Calculated properties

According to binary-encounter-Bethe (BEB) theory on Hartree-Fock orbitals with an ωB97M-V threshold, gaseous SbCl3(py) (name: trichloro(pyridine)antimony) (remark: not checked against measurements) has a total electron impact ionisation cross-section at 10 eV of 0.112 Å², a total electron impact ionisation cross-section at 12 eV of 0.872 Å², a total electron impact ionisation cross-section at 15 eV of 3.78 Å², a total electron impact ionisation cross-section at 20 eV of 9.36 Å², a total electron impact ionisation cross-section at 30 eV of 17.3 Å² and a total electron impact ionisation cross-section at 50 eV of 23.7 Å².
According to binary-encounter-Bethe (BEB) theory on G0W0 levels//ωB97X-D3(BJ), gaseous GeH(NMe2) (name: (dimethylamido)hydridogermanium) (remark: not checked against measurements) has a total electron impact ionisation cross-section at 10 eV of 0.431 Å², a total electron impact ionisation cross-section at 12 eV of 1.27 Å², a total electron impact ionisation cross-section at 15 eV of 2.74 Å², a total electron impact ionisation cross-section at 20 eV of 5.67 Å², a total electron impact ionisation cross-section at 30 eV of 9.64 Å² and a total electron impact ionisation cross-section at 50 eV of 12.5 Å².
At the binary-encounter-Bethe (BEB) theory on Hartree-Fock orbitals with an ωB97M-V threshold level, gaseous Rh(hfac)(CO)2 (name: dicarbonyl(hexafluoroacetylacetonato)rhodium) (remark: not checked against measurements) shows a total electron impact ionisation cross-section at 10 eV of 0.0983 Å².
According to binary-encounter-Bethe (BEB) theory on G0W0 levels//ωB97X-D3(BJ), gaseous GaCl(NMe3) (name: chloro(trimethylamine)gallium) (remark: not checked against measurements) has a total electron impact ionisation cross-section at 10 eV of 0.363 Å², a total electron impact ionisation cross-section at 12 eV of 1.41 Å², a total electron impact ionisation cross-section at 15 eV of 3.47 Å², a total electron impact ionisation cross-section at 20 eV of 7.60 Å², a total electron impact ionisation cross-section at 30 eV of 13.3 Å² and a total electron impact ionisation cross-section at 50 eV of 17.9 Å².
According to binary-encounter-Bethe (BEB) theory on G0W0 levels//ωB97X-D3(BJ), gaseous Sn(CH2Ph)Cl3 (name: (benzyl)trichlorotin) (remark: not checked against measurements) has a total electron impact ionisation cross-section at 10 eV of 0.230 Å², a total electron impact ionisation cross-section at 12 eV of 1.02 Å², a total electron impact ionisation cross-section at 15 eV of 4.65 Å², a total electron impact ionisation cross-section at 20 eV of 11.7 Å², a total electron impact ionisation cross-section at 30 eV of 21.4 Å² and a total electron impact ionisation cross-section at 50 eV of 28.9 Å².
At the binary-encounter-Bethe (BEB) theory on G0W0 levels//ωB97X-D3(BJ) level, gaseous GeCl(NH2)2 (name: diamidochlorogermanium) (remark: not checked against measurements) shows a total electron impact ionisation cross-section at 10 eV of 0.155 Å², a total electron impact ionisation cross-section at 12 eV of 0.730 Å², a total electron impact ionisation cross-section at 15 eV of 2.40 Å², a total electron impact ionisation cross-section at 20 eV of 5.25 Å², a total electron impact ionisation cross-section at 30 eV of 9.16 Å² and a total electron impact ionisation cross-section at 50 eV of 12.2 Å².
At the binary-encounter-Bethe (BEB) theory on G0W0 levels//ωB97X-D3(BJ) level, gaseous [GaI3]2 (name: gallium triiodide dimer) (remark: not checked against measurements) shows a total electron impact ionisation cross-section at 10 eV of 0.305 Å², a total electron impact ionisation cross-section at 12 eV of 4.26 Å², a total electron impact ionisation cross-section at 15 eV of 11.7 Å², a total electron impact ionisation cross-section at 20 eV of 21.3 Å², a total electron impact ionisation cross-section at 30 eV of 32.0 Å² and a total electron impact ionisation cross-section at 50 eV of 37.9 Å².
At the binary-encounter-Bethe (BEB) theory on G0W0 levels//ωB97X-D3(BJ) level, gaseous PMe2(NHMe) (name: dimethyl(methylamino)phosphine) (remark: not checked against measurements) shows a total electron impact ionisation cross-section at 10 eV of 0.421 Å², a total electron impact ionisation cross-section at 12 eV of 1.16 Å², a total electron impact ionisation cross-section at 15 eV of 2.74 Å², a total electron impact ionisation cross-section at 20 eV of 6.43 Å², a total electron impact ionisation cross-section at 30 eV of 11.6 Å² and a total electron impact ionisation cross-section at 50 eV of 15.5 Å².
At the binary-encounter-Bethe (BEB) theory on G0W0 levels//ωB97X-D3(BJ) level, gaseous RhBr4 (name: rhodium tetrabromide) (remark: not checked against measurements) shows a total electron impact ionisation cross-section at 10 eV of 0.0387 Å², a total electron impact ionisation cross-section at 12 eV of 1.38 Å², a total electron impact ionisation cross-section at 15 eV of 5.07 Å², a total electron impact ionisation cross-section at 20 eV of 10.7 Å², a total electron impact ionisation cross-section at 30 eV of 17.4 Å² and a total electron impact ionisation cross-section at 50 eV of 22.1 Å².
According to binary-encounter-Bethe (BEB) theory on Hartree-Fock orbitals with an ωB97M-V threshold, gaseous PCl2(NEt2) (name: dichloro(diethylamino)phosphine) (remark: not checked against measurements) has a total electron impact ionisation cross-section at 10 eV of 0.128 Å².
At the binary-encounter-Bethe (BEB) theory on G0W0 levels//ωB97X-D3(BJ) level, gaseous Se(SiH3)Cl (name: chloro(silyl)selenium) (remark: not checked against measurements) shows a total electron impact ionisation cross-section at 10 eV of 0.149 Å², a total electron impact ionisation cross-section at 12 eV of 0.732 Å², a total electron impact ionisation cross-section at 15 eV of 2.49 Å², a total electron impact ionisation cross-section at 20 eV of 5.70 Å², a total electron impact ionisation cross-section at 30 eV of 9.74 Å² and a total electron impact ionisation cross-section at 50 eV of 12.3 Å².
According to binary-encounter-Bethe (BEB) theory on Hartree-Fock orbitals with an ωB97M-V threshold, gaseous TiH(iPr)3 (name: hydridotriisopropyltitanium) (remark: not checked against measurements) has a total electron impact ionisation cross-section at 10 eV of 0.362 Å², a total electron impact ionisation cross-section at 12 eV of 1.29 Å², a total electron impact ionisation cross-section at 15 eV of 3.64 Å², a total electron impact ionisation cross-section at 20 eV of 9.97 Å², a total electron impact ionisation cross-section at 30 eV of 19.3 Å² and a total electron impact ionisation cross-section at 50 eV of 27.0 Å².
At the binary-encounter-Bethe (BEB) theory on G0W0 levels//ωB97X-D3(BJ) level, gaseous RuCl(OH) (name: chloro(hydroxo)ruthenium) (remark: not checked against measurements) shows a total electron impact ionisation cross-section at 10 eV of 0.0268 Å², a total electron impact ionisation cross-section at 12 eV of 0.496 Å², a total electron impact ionisation cross-section at 15 eV of 2.12 Å², a total electron impact ionisation cross-section at 20 eV of 4.69 Å², a total electron impact ionisation cross-section at 30 eV of 8.01 Å² and a total electron impact ionisation cross-section at 50 eV of 10.7 Å².
According to binary-encounter-Bethe (BEB) theory on G0W0 levels//ωB97X-D3(BJ), gaseous PtCl2(PMe3) (name: dichloro(trimethylphosphine)platinum) (remark: not checked against measurements) has a total electron impact ionisation cross-section at 10 eV of 0.496 Å², a total electron impact ionisation cross-section at 12 eV of 1.99 Å², a total electron impact ionisation cross-section at 15 eV of 5.39 Å², a total electron impact ionisation cross-section at 20 eV of 11.7 Å², a total electron impact ionisation cross-section at 30 eV of 20.2 Å² and a total electron impact ionisation cross-section at 50 eV of 26.6 Å².
According to binary-encounter-Bethe (BEB) theory on G0W0 levels//ωB97X-D3(BJ), gaseous CClBr (name: bromochloromethylene) (remark: not checked against measurements) has a total electron impact ionisation cross-section at 10 eV of 0.0173 Å², a total electron impact ionisation cross-section at 12 eV of 0.386 Å², a total electron impact ionisation cross-section at 15 eV of 1.58 Å², a total electron impact ionisation cross-section at 20 eV of 3.86 Å², a total electron impact ionisation cross-section at 30 eV of 6.86 Å² and a total electron impact ionisation cross-section at 50 eV of 9.12 Å².
At the binary-encounter-Bethe (BEB) theory on G0W0 levels//ωB97X-D3(BJ) level, gaseous Ta(allyl)Cl4 (name: (allyl)tetrachlorotantalum) (remark: not checked against measurements) shows a total electron impact ionisation cross-section at 10 eV of 0.0626 Å², a total electron impact ionisation cross-section at 12 eV of 0.690 Å², a total electron impact ionisation cross-section at 15 eV of 3.95 Å², a total electron impact ionisation cross-section at 20 eV of 10.3 Å², a total electron impact ionisation cross-section at 30 eV of 18.8 Å² and a total electron impact ionisation cross-section at 50 eV of 25.2 Å².
According to binary-encounter-Bethe (BEB) theory on G0W0 levels//ωB97X-D3(BJ), gaseous SiF(NH2)3 (name: triaminofluorosilane) (remark: not checked against measurements) has a total electron impact ionisation cross-section at 10 eV of 0.0268 Å², a total electron impact ionisation cross-section at 12 eV of 0.504 Å², a total electron impact ionisation cross-section at 15 eV of 1.48 Å², a total electron impact ionisation cross-section at 20 eV of 3.78 Å², a total electron impact ionisation cross-section at 30 eV of 7.53 Å² and a total electron impact ionisation cross-section at 50 eV of 11.0 Å².
According to binary-encounter-Bethe (BEB) theory on G0W0 levels//ωB97X-D3(BJ), gaseous SnH2(NH2)2 (name: diamidodihydridotin) (remark: not checked against measurements) has a total electron impact ionisation cross-section at 10 eV of 0.0919 Å², a total electron impact ionisation cross-section at 12 eV of 0.525 Å², a total electron impact ionisation cross-section at 15 eV of 1.94 Å², a total electron impact ionisation cross-section at 20 eV of 4.40 Å², a total electron impact ionisation cross-section at 30 eV of 7.71 Å² and a total electron impact ionisation cross-section at 50 eV of 10.2 Å².
According to binary-encounter-Bethe (BEB) theory on G0W0 levels//ωB97X-D3(BJ), gaseous RuF2(CO) (name: carbonyldifluororuthenium) (remark: not checked against measurements) has a total electron impact ionisation cross-section at 10 eV of 0.00796 Å², a total electron impact ionisation cross-section at 12 eV of 0.197 Å², a total electron impact ionisation cross-section at 15 eV of 0.896 Å², a total electron impact ionisation cross-section at 20 eV of 2.85 Å², a total electron impact ionisation cross-section at 30 eV of 6.08 Å² and a total electron impact ionisation cross-section at 50 eV of 9.18 Å².
According to binary-encounter-Bethe (BEB) theory on G0W0 levels//ωB97X-D3(BJ), gaseous RuMe(CO)2 (name: dicarbonyl(methyl)ruthenium) (remark: not checked against measurements) has a total electron impact ionisation cross-section at 10 eV of 0.339 Å², a total electron impact ionisation cross-section at 12 eV of 1.34 Å², a total electron impact ionisation cross-section at 15 eV of 2.91 Å², a total electron impact ionisation cross-section at 20 eV of 6.15 Å², a total electron impact ionisation cross-section at 30 eV of 10.9 Å² and a total electron impact ionisation cross-section at 50 eV of 14.9 Å².
According to binary-encounter-Bethe (BEB) theory on G0W0 levels//ωB97X-D3(BJ), gaseous MoO2(OMe) (name: methoxodioxomolybdenum) (remark: not checked against measurements) has a total electron impact ionisation cross-section at 10 eV of 0.0654 Å², a total electron impact ionisation cross-section at 12 eV of 0.299 Å², a total electron impact ionisation cross-section at 15 eV of 1.44 Å², a total electron impact ionisation cross-section at 20 eV of 3.96 Å², a total electron impact ionisation cross-section at 30 eV of 7.70 Å² and a total electron impact ionisation cross-section at 50 eV of 11.1 Å².
At the binary-encounter-Bethe (BEB) theory on G0W0 levels//ωB97X-D3(BJ) level, gaseous GaEt3 (name: triethylgallium (TEGa)) (remark: not checked against measurements) shows a total electron impact ionisation cross-section at 10 eV of 0.264 Å², a total electron impact ionisation cross-section at 12 eV of 0.871 Å², a total electron impact ionisation cross-section at 15 eV of 3.16 Å², a total electron impact ionisation cross-section at 20 eV of 8.30 Å², a total electron impact ionisation cross-section at 30 eV of 15.4 Å² and a total electron impact ionisation cross-section at 50 eV of 20.9 Å².
At the binary-encounter-Bethe (BEB) theory on Hartree-Fock orbitals with an ωB97M-V threshold level, gaseous Pt(OH)(hfac) (name: (hexafluoroacetylacetonato)(hydroxo)platinum) (remark: not checked against measurements) shows a total electron impact ionisation cross-section at 10 eV of 0.0758 Å², a total electron impact ionisation cross-section at 12 eV of 0.401 Å², a total electron impact ionisation cross-section at 15 eV of 1.46 Å², a total electron impact ionisation cross-section at 20 eV of 4.00 Å², a total electron impact ionisation cross-section at 30 eV of 10.3 Å² and a total electron impact ionisation cross-section at 50 eV of 17.5 Å².
According to binary-encounter-Bethe (BEB) theory on G0W0 levels//ωB97X-D3(BJ), gaseous Cu(OMe)2 (name: dimethoxocopper) (remark: not checked against measurements) has a total electron impact ionisation cross-section at 10 eV of 0.0379 Å², a total electron impact ionisation cross-section at 12 eV of 0.516 Å², a total electron impact ionisation cross-section at 15 eV of 1.58 Å², a total electron impact ionisation cross-section at 20 eV of 4.10 Å², a total electron impact ionisation cross-section at 30 eV of 7.90 Å² and a total electron impact ionisation cross-section at 50 eV of 11.6 Å².